Simulation summary

With DD-r2SCAN, we obtain for an O interstitial (O_i) in α-quartz O2Si (spin magnetic moments of 1 and 0 μB in charge states -1 and -2, respectively, metastable in charge state -2) (remark: one vibration describes it poorly; such values missed their lab check) a Huang Rhys factor (charge -1, from the geometry of charge -2) of 73, an effective phonon energy (charge -1, along the -1/-2 configuration coordinate) of 26 meV, a Huang Rhys factor (charge -2, from the geometry of charge -1) of 68, an effective phonon energy (charge -2, along the -1/-2 configuration coordinate) of 33 meV and an emission width at 0 K (hole capture at charge -2) of 0.57 eV.

With LAK ΔSCF on r2SCAN geometries, we obtain for InGaZnO4 (amorphous, low density, 4.75 g/cm³) (defectless) (remark: such values missed their lab check; a learned potential made the glass) a change in the mean binding-energy difference O 1s less Ga 2p (relative to crystalline β-Ga2O3, mean over 8 quenched samples) of -0.21 eV, a change in the mean binding-energy difference O 1s less Ga 2p (relative to crystalline β-Ga2O3, lowest of 8 quenched samples) of -0.30 eV, a change in the mean binding-energy difference O 1s less Ga 2p (relative to crystalline β-Ga2O3, highest of 8 quenched samples) of -0.10 eV, a scatter (1σ) of the change in the mean binding-energy difference O 1s less Ga 2p (over 8 quenched samples) of 0.07 eV, a change in the mean binding-energy difference O 1s less In 3d (relative to crystalline In2O3, mean over 8 quenched samples) of 0.14 eV and a change in the mean binding-energy difference O 1s less In 3d (relative to crystalline In2O3, lowest of 8 quenched samples) of 0.07 eV.

With RPBE//rev-vdW-DF2, we obtain for atomic O adsorbed on Mo(110) precovered with 1.1 PhEt per nm² (1.75 nm² cell, PhEt: ethylbenzene) (remark: the same calculation in rev-vdW-DF2 missed its lab check on clean surfaces) a formation energy (against H2O(g) and H2(g)) of -1.40 eV.

With rev-vdW-DF2//r2SCAN+rVV10, we obtain for the reaction CBr4(g) → CBr3* + Br* (dissociative adsorption; CBr3 goes to the In atom and Br to the P atom) at the two atoms of one dimer (bare In and bare P) on bare InP(001)(2×4) mixed-dimer surface (lateral cell area of 2.77 nm²) (remark: not checked against measurements) an adsorption energy before reaction (negative if bound) of -0.67 eV, a reaction energy (from the separated reactants to the product) of -1.21 eV and a reaction energy (from the separated reactants to the product, at the best site found) of -2.48 eV.

With harmonic transition-state theory on optB88-vdW//rev-vdW-DF2, we obtain for the reaction Ru(C2H5)Cp(CO)2* → Ru(CH3CH)Cp(CO)2* + H* on Ru(0001) precovered with 3.1 C2H5 per nm² (lateral cell area: 1.59 nm²) (remark: the same calculation in rev-vdW-DF2 missed its lab check on clean surfaces' barriers; the barrier may be too high, as the path starts above the reactants' lowest state; may be too fast, as any rise to the separated fragments isn't counted) a log10 of the forward rate constant in s⁻¹ (200 °C) of 7.5, a log10 of the forward rate constant in s⁻¹ (300 °C) of 8.6, a log10 of the forward rate constant in s⁻¹ (400 °C) of 9.3 and a log10 of the reaction probability per collision from the gas (300 °C, if the layer doesn't block it) of 0.0.

With HSE06 ΔSCF on r2SCAN+rVV10 geometries, we obtain for a Se atom (in HSe; bonded to H, and to Hf of the surface; accepting an H bond from O) of reacted H2Se (split into HSe (on Hf) and H (on O)) on hydroxylated monoclinic HfO2(-111) surface (2.3 terminal OH/nm², 2.3 bridging OH/nm²) (0.76 nm⁻² coverage) (remark: not checked against measurements; other products may be lower) a core-level Se 3d5/2 binding-energy shift (relative to Se bonded to 2 H in gaseous H2Se) of -3.45 eV.

Calculations on Mg replacing Ti (Mg_Ti) in anatase O2Ti (minimum-energy configuration at every charge state) with HSE06 (remark: an unsure charge correction; not checked against measurements) yield a change in formation energy at a hydrostatic volume change of +1.5% (charge -2, Fermi level at the valence band top) of -76 meV, a change in formation energy at +2% biaxial strain in the (001) plane (charge -2, Fermi level at the valence band top) of -319 meV and a change in formation energy at +1% strain under uniaxial stress along [100] (charge -2, Fermi level at the valence band top) of -59 meV.

With RPBE ΔSCF on r2SCAN+rVV10 geometries, we obtain for an N atom (in C8H24N4Ta; bonded to 2 C and Ta; N-C 1.45 to 1.46 Å, N-Ta 2.01 Å) of reacted Ta(NMe2)5 (split into C8H24N4Ta (on Al and Ru), C2H5N (on Al and Ru) and H (on Ru)) on clean RuAl(110) surface (1.00 nm⁻² coverage) (remark: its lab check passed, but had no case like this; other products may be lower) a core-level N 1s binding energy (from the Fermi level, calibrated to one measured line) of 398.38 eV.

With r2SCAN, we obtain for an O atom (bonded to 2 In and 1 Ga; 3.13 Å from the defect) at an O vacancy (charge 0; the missing O was bonded to 3 In; nearest metals In at 1.8 Å, In at 1.8 Å, In at 2.1 Å, Ga at 3.6 Å and Zn at 3.7 Å) in amorphous In-Ga-Zn-O (In:Ga:Zn = 3:1:2) (remark: such values missed their lab check; a learned potential made the glass) a quadrupole coupling C_Q of ¹⁷O of 5.17 MHz and a field-gradient asymmetry η of 0.26.

Calculations on the reaction SnCl4(g) + H* → SnCl3* + HCl(g) (exchange with a surface group; the two bonds swap partners) at a surface Si atom on (111)-oriented Si surface capped with H atoms (lateral cell size 1.15 nm²) with HSE06-D3(BJ)//r2SCAN+rVV10 (remark: its k-points omit Γ, so the gap may be too wide; other bonds change too) yield a calculated gap of the thin slab with its surface states (after the step, with any gaseous product gone) of 1.68 eV, a highest occupied level of the slab (after the step, with any gaseous product gone, relative to vacuum) of -6.21 eV and a lowest unoccupied level of the slab (after the step, with any gaseous product gone, relative to vacuum) of -4.53 eV.

With binary-encounter-Bethe (BEB) theory on Hartree-Fock orbitals with an ωB97M-V threshold, we obtain for gaseous SeH(NMe2) (name: (dimethylamido)hydridoselenium) (remark: not checked against measurements) a peak total electron-impact ionization cross section of 12.0 Å² and an electron energy at the peak of the ionization cross section of 70 eV.

With r2SCAN molecular dynamics, we obtain for the recoil ejection of Cl from the surface of initially bare W(110), then modified (added Cl: 7.1 per nm²) (kick along the outward normal to the Cl atom, which has 3 Cl-W bonds to the surface and is outermost, 0.85 nm² cell at 0 K, one trajectory after a recoil of 4.3 eV) (remark: the fragment may still share charge with the slab where its flight was stopped) a greatest force pulling the Cl back of 1.87 eV/Å, a rise of the Cl at the greatest force of 0.59 Å, an angle of its flight from the normal (as the Cl comes clear) of 9 degrees, a kinetic energy of its lateral motion (as the Cl comes clear) of 0.02 eV, a kinetic energy of the slab (as the Cl comes clear) of 0.12 eV and a largest displacement in the slab (as the Cl comes clear) of 0.18 Å.

With RPBE//rev-vdW-DF2, we obtain for CH2CHCHCH2 adsorbed on the Ir (211) facet (remark: the same calculation in rev-vdW-DF2 missed its lab check) an adsorption energy (negative if bound) of -2.25 eV and a formation energy (against CH4(g) and H2(g)) of 2.82 eV.

With optB86b-vdW on r2SCAN geometries, we obtain for dissolved Co in Ti2N (space group P42/mnm) (rich limits set by the pure elements or spontaneous vacancies, ignoring other compounds) (remark: not checked against measurements) an equilibrium activation energy of diffusion as an interstitial, from its most stable site (Ti-rich) of 1.22 eV and an equilibrium activation energy of diffusion as an interstitial, from its most stable site (N-rich) of 2.77 eV.

Calculations on the etch step *AlF3 + HF(g) → *AlF3-F + H (on 1 O) (HF splitting its H-F bond) on fluorinated α-Al2O3(0001), with 15.3 bridging F per nm² (1.37 nm² cell) with HSE06-D3(BJ)//r2SCAN+rVV10 (remark: not checked against measurements) yield an adsorption energy before reaction (negative if bound) of -0.14 eV.

Calculations on the reaction [C4H9S]* + AlCl3 → Cl* + [C4H9S]AlCl2 at a full inhibitor layer of butanethiol (bound by BuSH → C4H9S* + ½ H2; 6.1 per nm²) on clean Cu(111) surface (slab cell with a surface area of 1.48 nm²) with optB88-vdW//r2SCAN+rVV10 (remark: not checked against measurements) yield a transition-state energy (relative to the separated reactants) of 1.65 eV, an activation barrier (from the adsorbed state) of 2.17 eV, a reaction energy (from the separated reactants to the adsorbed products) of 1.57 eV and a reaction energy (from the separated reactants to the separated products) of 1.11 eV.

Calculations on polar orthorhombic (Pca21) ZrO2 with La on 12.5% of the cation sites and Nb on 12.5% of the cation sites (stress-free, one quasi-random Zr24La4Nb4O64 cell) with r2SCAN+rVV10 (remark: the polar phase is strongly distorted) yield an effective coordination number of La of 7.2, a mean bond length of La of 2.400 Å, an effective coordination number of Zr of 6.3, a mean bond length of Zr of 2.140 Å, an effective coordination number of Nb of 5.3 and a mean bond length of Nb of 1.971 Å.